Calculated properties

When the aqueous reaction SiF3-NH2 + HF2⁻ (Si–N scission, SiN_x cluster model) (1 M etchant, 3 more waters treated explicitly, associative channel) is calculated with ωB97M-V/C-PCM//B3LYP-D4 (remark: this method missed its lab check; no saddle was found, so a constrained structure stands in for it), the ΔG‡(TS1) vs. separated reactants (Si–F formation, 25 °C) is 35.6 kJ mol⁻¹.

We ran ωB97X-D3(BJ) on the gas-phase oxidative addition of H2O to Ir(acac) giving IrH(acac)(OH) (acac: acetylacetonate) and found that its reaction entropy ΔSr (298 K, 1 bar) is -142.1 J/(mol K) and its ΣZPE(products) − ΣZPE(reactants) is 1.7 kJ mol⁻¹.